First-principles data

MACE-MPA-0 (machine-learned potential) predicts that monoclinic Sn<sub>3</sub>Cd<sub>3</sub>Ni<sub>2</sub>Ag<sub>2</sub> [Pm, #6] has a Debye temperature from elastic constants of 190.7 K. DFT (PBEsol) gives cubic Zr<sub>4</sub>C<sub>3</sub>N [Pm-3m, #221] a Debye temperature from elastic constants of 730.8 K. PET-MAD-S 1.6 (machine-learned potential) gives monoclinic ZrSiC<sub>2</sub> [Cm, #8] a Debye temperature from elastic constants of 502.4 K. PET-OMat-S+D3(BJ) (machine-learned potential) predicts that tetragonal InAlCdTe<sub>4</sub> [I-4, #82] has a Debye temperature from elastic constants of 180.9 K. SevenNet-0 (machine-learned potential) gives rhombohedral BiSbScFeO<sub>6</sub> [R3, #146] a Debye temperature from elastic constants of 302.8 K. PET-MAD-S 1.6 (machine-learned potential) predicts that monoclinic SnSi<sub>3</sub>C<sub>2</sub>Ge<sub>2</sub> [Pm, #6] has a Debye temperature from elastic constants of 478.4 K. rigid-ion Morse (force field) predicts that monoclinic SnGe<sub>2</sub>O<sub>6</sub> [C2, #5] has a Debye temperature from elastic constants of 237.0 K. revPBE gives trigonal Zn<sub>3</sub>Hg<sub>2</sub>CdSe<sub>3</sub>Te<sub>3</sub> [P31m, #157] a Debye temperature from elastic constants of 163.9 K.